DFT results

Pt6Mg5Ge [Cmmm, #65] by r2SCAN meta-GGA => colour parameter L* 79, a* coordinate in CIELAB color space 4, yellowness (b*) 0.00, C* value in CIELAB color space 4